Q: What does r²SCAN+rVV10 give for polar orthorhombic (Pca21) HfO2 with La on 6.25% of the cation sites and compensating vacancies on 1.56% of the O sites ((001) film at -3% biaxial strain, one quasi-random Hf30La2O63 cell)?
A: The crystallographic density is 10.607 g cm⁻³ and the effective polar optical phonon frequency is 317 1/cm.

Task: estimate the rev-vdW-DF2 result for solid Ru(C5H4Cl)(C5H5) (C5H4Cl has SMILES Clc1cc[cH-]c1) (ordered P21/c representation of a disordered molecular crystal, 8-formula-unit primitive cell, hypothetically packed as in the analogous Fe compound).
Answer: dens. 2.004 g cm⁻³ and unique-axis lattice constant 11.043 Å

Task: estimate the PBEsol result for randomly distributed N interstitials in tetragonal WSi2 (tungsten disilicide) [I4/mmm] (12.2 defects per 100 lattice sites) (remark: a cell changed shape, which a film might not allow).
Answer: volumetric mass density 9.38 g cm⁻³ and volume dilatation referred to a perfect lattice of as many sites (uncertain by no less than 0.5 percentage points) 8.3 %

Task: estimate the r²SCAN+rVV10 result for the tetragonal P42/nmc phase of Hf0.5Zr0.5O2 with Y (3.12% of cation sites) and Ga (3.12% of cation sites), charge-balanced by vacancies on 1.56% of the O sublattice (cell and ions relaxed to zero stress, single Hf15Zr15YGaO63 SQS cell) (remark: the tetragonal cell is distorted, and is tetragonal only on average).
Answer: crystallographic density 8.098 g cm⁻³ and effective polar optical phonon frequency 212 1/cm

Q: What does r²SCAN+rVV10 give for monoclinic P21/c HfO2 with 3.12% anion-site N doping and 1.56% of O sites vacant for charge compensation (in its most stable orientation for a coherent match to the (111) plane of the polar polymorph under -2% biaxial strain, Hf32O61N2 supercell) (remark: the monoclinic phase is strongly distorted)?
A: The crystallographic density is 10.207 g cm⁻³ and the effective polar optical phonon frequency is 317 1/cm.

Task: estimate the PBEsol result for random substitution of iridium by aluminum in hexagonal Al3Ir [P6_3/mmc] (defect-to-lattice-site ratio 6.2:100, corresponding to 25% of the iridium positions) (remark: the perfect host distorts too; the lattice partly rebuilt itself on relaxing; a cell changed shape, which a film might not allow).
Answer: volumetric mass density 6.11 g cm⁻³ and volume dilatation referred to a perfect lattice of as many sites (uncertain by no less than 0.5 percentage points) 3.5 %

Q: What does r²SCAN+rVV10 give for monoclinic HfO2, space group P21/c, doped with strontium (6.25% of cation sites) and containing 3.12% compensating oxygen vacancies (cell and ions relaxed to zero stress, single Hf30Sr2O62 SQS cell)?
A: The crystallographic density is 9.691 g cm⁻³ and the effective polar optical phonon frequency is 330 1/cm.

Task: estimate the r²SCAN+rVV10 result for monoclinic (P21/c) ZrO2 with Al on 12.5% of the cation sites, Si on 6.25% of the cation sites and compensating vacancies on 3.12% of the O sites (stress-free, one quasi-random Zr26Al4Si2O62 cell).
Answer: crystallographic density 5.392 g cm⁻³ and effective polar optical phonon frequency 330 1/cm

Q: What does rev-vdW-DF2 give for FeRu2(CO)12 (solid) (molecular crystal, space group Aea2, 4 formula units per primitive cell)?
A: The dens. is 2.390 g cm⁻³, the min(a, b, c) is 11.639 Å, the intermediate unit cell dimension is 12.754 Å and the largest unit cell dimension is 22.248 Å.

Task: estimate the r²SCAN+rVV10 result for O-doped wurtzite AlN with O on 6.25% of anion sites and charge-compensating vacancies on 2.08% of cation sites (Al47N45O3 cell, film with (0001) orientation at 0% equibiaxial strain).
Answer: crystallographic density 3.253 g cm⁻³, effective polar phonon frequency for E ⊥ c 679 1/cm and c-axis effective polar phonon wavenumber 602 1/cm

Task: estimate the r²SCAN+rVV10 result for Ge-doped m-Hf0.5Zr0.5O2 (P21/c), 6.25 cat% Ge (coherent with the (111) plane of the polar phase at +2% biaxial strain, in its own most stable orientation, one SQS supercell (Hf15Zr15Ge2O64)).
Answer: crystallographic density 8.086 g cm⁻³ and effective polar optical phonon frequency 338 1/cm

Q: What does rev-vdW-DF2 give for solid Cu(C11H19O2)(C8H18Si2) (C11H19O2 has SMILES CC(C)CC(=O)C=C([O-])C(C)(C)C, C8H18Si2 has SMILES C[Si](C)(C)C#C[Si](C)(C)C) (molecular solid crystallizing in P21/c, primitive cell containing 4 formula units)?
A: The dens. is 1.216 g cm⁻³, the unique-axis lattice constant is 19.937 Å and the lowest optic mode frequency at the Brillouin-zone centre is 25 1/cm.

Q: What does r²SCAN+rVV10 give for wurtzite AlN with Zn on 16.7% of the cation sites and Ti on 16.7% of the cation sites ((0001) film at -2% biaxial strain, one quasi-random Al32Zn8Ti8N48 cell)?
A: The crystallographic density is 3.973 g cm⁻³, the effective polar phonon frequency for E ⊥ c is 637 1/cm and the c-axis effective polar phonon wavenumber is 575 1/cm.

Task: estimate the r²SCAN+rVV10 result for In/Nb co-substituted HfO2 (monoclinic, P21/c) with cation fractions of 3.12% and 3.12%, respectively (cell and ions relaxed to zero stress, single Hf30InNbO64 SQS cell).
Answer: crystallographic density 9.986 g cm⁻³ and effective polar optical phonon frequency 343 1/cm

Task: estimate the PBEsol result for amorphous Ru20Si80 (melt-quenched) (remark: not fully relaxed; a learned potential made the glass).
Answer: mass-to-volume ratio m/V 4.61 g cm⁻³

Q: What does r²SCAN+rVV10 give for HfO2 (polar orthorhombic Pca2₁) doped with Bi on 6.25% of the cation sublattice and charge-balanced by vacancies on 1.56% of O sites (cell and ions relaxed to zero stress, single Hf30Bi2O63 SQS cell)?
A: The crystallographic density is 10.460 g cm⁻³ and the effective polar optical phonon frequency is 301 1/cm.